{"formula": "In-Zn-O in the amorphous phase (In:Zn at. ratio 1:3)", "case": "O atom (neighbours Zn at 1.94 Å (which has 4 O), Zn at 2.00 Å (3 O), Zn at 2.00 Å (4 O), Zn at 2.13 Å (4 O); 2.59 Å from the defect) at an O vacancy (charge 0; the missing O was bonded to 4 Zn; nearest metals Zn at 1.6 Å, Zn at 1.8 Å, Zn at 1.9 Å, Zn at 2.1 Å and Zn at 3.5 Å)", "xc": "HSE06 on r2SCAN geometries", "remark": "such values missed their lab check; a learned potential made the glass", "oxygen-17 quadrupolar coupling C_Q [MHz]": -2.08, "quadrupole asymmetry parameter η": 0.30}
{"formula": "V2AlC (vanadium aluminum carbide)", "sg": "P63/mmc, No. 194", "case": "vacancy-mediated migration of manganese, occupying the Al lattice site, associated with a missing Al atom", "xc": "r²SCAN", "remark": "this method missed its lab check; diffusion in real samples may be far faster", "diffusion activation energy at the equilibrium vacancy concentration, bulk Al reference [eV]": 4.02}
{"formula": "(101) surface of α-cristobalite SiO2 with 4.9 Q³ silanols/nm²", "case": "band of the O-H stretch of hydrogen-bonded OH bonded to Si (one mode per cell) at the reacting site before the step O-Ru(C5H5)* + H2O + H2O → O-Ru(OH)* + CpH + H2O (earlier: RuCp2 binds at O-H and loses Cp as CpH), in-plane cell area of 1.6 nm²", "xc": "PBEsol", "remark": "not checked against measurements; rough, from few k-points", "in-plane infrared intensity I_x + I_y per cell [km/mol]": 1500}
{"formula": "ferroelectric LiNbO3", "sg": "R3c", "case": "Cd on Nb's site", "xc": "G0W0 from r2SCAN + r2SCAN relaxation energies", "remark": "a charge may not be stable; the host's gap is unsure; the carriers probably lie mostly on the host's atoms; a doubtful quasiparticle; not converged with the cell's size; not checked against measurements", "trap level E_t − E_v (+/2+) [eV]": 0.68}
{"formula": "H-passivated diamond(111), one H on each top C atom", "case": "etch step (*C)2CH2 → the surface without it + CH2(g) (CH2 leaving; once the site has reacted with 1 H2), simulation cell of 0.88 nm²", "xc": "rev-vdW-DF2//r2SCAN+rVV10", "remark": "not checked against measurements; the path was followed in a higher electronic state", "reaction energy to the adsorbed final state, before desorption [eV]": 3.88}
{"formula": "gas-phase ligand exchange Ir(Me-amd)(CO)2 + AlH3 → IrH(CO)2 + AlH2(Me-amd)", "case": "Me-amd: N,N'-dimethylacetamidinate", "xc": "ωB97M-V on a saddle from the learned potential OrbMol-v2", "remark": "not checked against measurements; DFT didn't confirm this saddle", "electronic energy of the transition state for step 2 of 2 on the singlet pathway relative to the separated reactants [kJ mol⁻¹]": -223.6}
{"formula": "hydroxylated h-La2O3(0001) with 10.0 OH/nm²", "case": "reaction O-AlMe2* + H2O → O-AlMe(OH)* + CH4 (co-reactant's ligand exchange; following O-H* + AlMe3 → O-AlMe2* + CH4; the grafted Al is bonded to one O and one OH of the surface), A = 1.20 nm² per surface cell", "xc": "transition-state theory on ωB97M-V//r2SCAN+rVV10", "remark": "r2SCAN+rVV10 missed its lab check on barriers; a higher saddle may lie on the way; the barrier may be largely the molecule's release from another site", "log k (base 10, s⁻¹) referenced to the adsorbed state, T = 400 °C": 4.7}
{"formula": "the reaction CH2CCHC(CH2)O* → CH2CCHCCH2* + O* on Al/Cu-terminated η2-CuAl(001) (axes b < c < a)", "xc": "rev-vdW-DF2", "remark": "not checked against measurements", "energy change of the surface reaction, each species adsorbed on its own [eV]": -0.20}
{"formula": "Ga-Zn-O in the amorphous phase (Ga:Zn at. ratio 5:1)", "case": "O atom (neighbours Ga at 1.81 Å (which has 4 O), Ga at 1.89 Å (5 O), Ga at 1.96 Å (5 O); 2.74 Å from the defect) at an O vacancy holding one H (charge +1; as H on metal; the missing O was bonded to 3 Ga; nearest metals Ga at 1.9 Å, Ga at 2.0 Å, Ga at 2.1 Å, Ga at 3.0 Å and Ga at 3.5 Å)", "xc": "r²SCAN", "remark": "not checked against measurements; a learned potential made the glass; without the cell's charged background, about 0.2 eV higher per unit of positive charge; with the core hole its sign may differ", "ΔE_B(O 1s, initial state) with respect to the pristine-film O average [eV]": -0.35, "initial-state O 1s core-level binding energy shift relative to the same atom in the defect-free structure [eV]": -0.78}
{"formula": "diffusion of the pair of substitutional P and a vacancy on Si sites along the coincidence interface of tetragonal MoSi2(110) with N-terminated TiN(111)", "case": "4:9 surface unit cells, twist angle 0.1°, in-plane strain in TiN of 0.9% and 0.6%", "xc": "r²SCAN", "remark": "this method missed its lab check; an idealized interface", "activation energy for migration along [-111] [eV]": 1.94, "E_m in the plane, perpendicular to [-111] [eV]": 1.94, "minimum migration barrier over directions, relative to the bulk value [eV]": 1.08, "migration barrier in the easiest direction minus the bulk's, plus the segregation energy [eV]": -0.13}
{"formula": "zincblende aluminum arsenide", "sg": "F-43m, No. 216", "case": "silicon-carbon pair (Si_{Al}–C_{As}), charge 0, C3v symmetry, local vibrational mode: the 4th highest of 5 found about its light atoms, 2-fold degenerate, in a phonon gap", "xc": "r²SCAN", "remark": "further local modes may be missing", "highest single-atom kinetic energy fraction of the mode among 3 Al neighbors at 2.09 Å from the defect C atom": 0.16, "fraction of the mode's kinetic energy on an Al atom 2.09 Å from the defect's C (2nd largest fraction among 3 such atoms)": 0.16, "kinetic energy distribution (KED) fraction for the 3rd most contributing of 3 Al atoms located 2.09 Å from the defect C": 0.16, "fraction of the mode's kinetic energy localized on the defect's C atom": 0.09, "fraction of the mode's kinetic energy localized on the defect's Si atom": 0.06, "fraction of the mode's kinetic energy on a nearby As atom (larger contribution of 2 such atoms)": 0.03}
{"formula": "Nd/Al co-doped CaTiO3 perovskite (3 Nd replacing Ca and 3 Al replacing Ti per 8 f.u.)", "case": "one SQS supercell relaxed to zero stress, P1 symmetry, pseudocubic a ≤ b ≤ c", "xc": "r2SCAN+rVV10", "remark": "not checked against measurements", "length of lattice vector a [angstrom]": 3.784, "cell length b [angstrom]": 3.793, "unit cell parameter c [angstrom]": 3.799, "V per formula unit [Å^3]": 54.53}
{"formula": "Si–N bond cleavage in Si(OH)3-NHSi(NH2)3 (silicon nitride cluster model) via acid hydrolysis with aqueous H3O⁺", "case": "3 extra explicit H2O, [etchant] = 1 M, associative pathway", "xc": "ωB97M-V/C-PCM//B3LYP-D4", "remark": "this method missed its lab check; ωB97M-V's Si-N barriers are far below those from measured etch rates", "maximum Gibbs energy rise from the reactants or any minimum to a later transition state at 25 °C [kJ mol⁻¹]": 53.7, "lg(k/s⁻¹) per bond from Eyring theory at 25 °C and c(etchant) = 1 mol/L": 3.4}
{"formula": "[MoO(HPO4)(H2O)4] species in an aqueous medium", "case": "distorted octahedral, singlet, ligand bound by 1 phosphoryl O, protonated at phosphoryl O; ligand, in any protonation state: phosphate", "xc": "ωB97M-V/SMD//B3LYP-D4 with no outer waters", "Wiberg bond order between Mo and the ligand's phosphoryl O": 0.49, "Wiberg bond index between molybdenum and the oxo oxygen": 1.99, "minimum molybdenum–water Wiberg bond index": 0.17, "highest Wiberg bond index (WBI) between Mo and a coordinated water molecule": 0.39}
{"formula": "CuAl2 (copper dialuminide)", "sg": "I4/mcm, No. 140", "case": "(100)-oriented surface, C16 structure, 18.0 Å slab, relaxed in the 1×1 cell, a cut that shares one atomic plane's atoms between the two sides, with Al outermost on both sides, on one of the slab's two faces, for the Al atom 1.50 Å below the outermost atom", "xc": "r²SCAN", "outward displacement from the ideal bulk position [angstrom]": 0.07, "lateral displacement relative to the bulk-terminated position [angstrom]": 0.04, "Bader effective charge Q [e]": 1.11, "closest Al-Cu contact [angstrom]": 2.522}
{"formula": "adsorbed bismuth cluster of 5 atoms on clean InP(110)", "case": "most stable horizontal arrangement", "xc": "r2SCAN+rVV10", "remark": "may include a change of the surface itself", "shortest Bi-Bi bond length in the cluster [angstrom]": 3.06, "shortest bond length to surface P [angstrom]": 2.62, "net atomic charge summed over the cluster, Bader method [e]": 0.54, "μ_spin(cluster), Hirshfeld [Bohr magnetons]": 0.9, "adhesion energy of the cluster to the support, without cluster relaxation energy (positive = attractive) [eV]": 7.36}
{"formula": "clean Ir(111)", "case": "band of the Ir-O stretch of O bonded to Ir and Ru (2 modes per cell) at the reacting site after the step RuO4 → RuO3* + O*, in-plane cell area of 1.0 nm²", "xc": "rev-vdW-DF2", "remark": "not checked against measurements; the product may have lower forms", "infrared band strength per cell for out-of-plane polarisation [km/mol]": 2.8}
{"formula": "C2H6* dissociation to C2H5* + H* at the (110) surface of tungsten", "xc": "rev-vdW-DF2", "TS C···H distance (bond cleavage) [angstrom]": 1.53, "magnitude of the imaginary frequency at the transition state in the rigid-slab approximation [1/cm]": 1015, "net adsorbate charge at the transition state from Bader analysis [e]": -0.36, "ZPE difference between transition state and initial state [eV]": -0.15}
{"formula": "InAs (indium arsenide)", "sg": "F-43m, No. 216", "case": "under [211] uniaxial tensile stress", "xc": "RPBE", "true tensile stress at 15% strain [GPa]": 7.31, "true tensile stress at 17.5% strain [GPa]": 7.55, "true tensile stress at 20% strain [GPa]": 7.29}
{"formula": "amorphous Ru24Mo36N40", "case": "melt-quenched", "xc": "r2SCAN on PBEsol geometries", "remark": "a learned potential made the glass", "rough Ru-derived fraction of the atom-projected DOS at the Fermi level [%]": 42, "rough Mo-derived fraction of the atom-projected DOS at the Fermi level [%]": 50, "rough N-derived fraction of the atom-projected DOS at the Fermi level [%]": 7}
{"formula": "In-Zn-O in the amorphous phase (In:Zn at. ratio 1:2)", "case": "O atom (bonded to 1 In and 2 Zn; to 2 In and 2 Zn without the defect; 2.23 Å from the defect) at an O vacancy (charge 0; the missing O was bonded to 2 In and 2 Zn; nearest metals Zn at 2.1 Å, Zn at 2.2 Å, In at 2.3 Å, In at 2.6 Å and Zn at 3.3 Å)", "xc": "LAK on r2SCAN geometries", "remark": "such values missed their lab check; a learned potential made the glass", "oxygen-17 quadrupolar coupling C_Q [MHz]": -4.04}
{"formula": "one Cd atom on free-standing monolayer 1T-HfSe2 with two Se vacancies, one in each face and as close as they can be", "xc": "r2SCAN+rVV10", "remark": "not checked against measurements; the empty opening is metastable", "trans-sheet penetration energy barrier measured from the as-landed position [eV]": 1.18, "energy barrier for passing through the monolayer from its lowest-energy site [eV]": 1.24}
{"formula": "monoclinic ZrO2", "sg": "P21/c", "case": "Ru on Zr's site, charge +2, spin 1, about C1 symmetry, nucleus: O with 1 Ru at 2.11 Å, 3 Zr at 2.22 to 2.32 Å and 2 O at 2.38 to 2.40 Å, 2.11 Å from the atom with the most spin", "xc": "PBEsol on HSE06 geometries", "remark": "the ground state is unsure", "isotropic hyperfine parameter a for ¹⁷O [MHz]": 0.15, "anisotropic ¹⁷O hyperfine coupling constant b (A∥ = a + 2b) [MHz]": 2.56, "¹⁷O quadrupole coupling constant [MHz]": -6.09, "net unpaired spin inside the atomic Voronoi polyhedron [electrons]": -0.003}
{"formula": "RuSi (ruthenium monosilicide)", "sg": "Pm-3m, No. 221", "case": "vacancy-mediated migration of osmium, from substitutional Os on the Si sublattice plus an Si vacancy, the most stable pair having Os on an Ru site", "xc": "optB86b-vdW on r2SCAN geometries", "remark": "not checked against measurements; activation energies built on it missed their lab check", "activation energy for migration in three dimensions [eV]": 1.78, "energy of the highest solute–vacancy exchange transition state above the lowest-energy solute–vacancy pair [eV]": 1.78}